* dissociative electron attachment to gas-phase WF3(NH2) yielding WF2(NH2)⁻ + F: r2SCAN-D4//ωB97X-D3(BJ) (remark: not checked against measurements) reaction threshold energy from thermochemistry at 0 K 4.63 eV